First-principles data

formula  symmetry  case  method  result
tetragonal CuPt4Ca2Si3  P-4m2, tetragonal  neutral Ca antisite on the Si site (Ca(Si)) (4-fold site), 30-atom cell  r2SCAN+SOC  density of states within about 0.4 eV of the Fermi level 0.422 states/eV per atom
tetragonal CuIr2Ta  I4/mmm, tetragonal  neutral vacant Cu site (Va(Cu)), 32-atom cell  r2SCAN+rVV10  density of states within about 0.4 eV of the Fermi level 0.554 states/eV per atom
Ca6Ag16N  Im-3m  neutral Ag interstitial, 46-atom cell  r2SCAN+D3(BJ)-ATM  density of states within about 0.4 eV of the Fermi level 0.344 states/eV per atom
hexagonal InCuSc  P6_3/mmc, hexagonal  -  HSE12  density of states within about 0.4 eV of the Fermi level 0.454 states/eV per atom
τ-Al3Co20B6  -  B-site Se (Se(B)), 1 in 6  HSE  density of states within about 0.4 eV of the Fermi level 0.245 states/eV per atom; spin polarisation near the Fermi level -29.84 %; largest spin moment on one atom 1.947 μB
orthorhombic Pt3Si  Pnma, orthorhombic  -  r²SCAN  density of states within about 0.4 eV of the Fermi level 0.291 states/eV per atom
orthorhombic ZnZrY  Cmcm, orthorhombic  -  vdW-DF-cx  density of states within about 0.4 eV of the Fermi level 0.856 states/eV per atom
V7Pd  I4/mmm  neutral V vacancy (next to 2 Pd and 12 V), 32-atom cell  HSE  density of states within about 0.4 eV of the Fermi level 0.775 states/eV per atom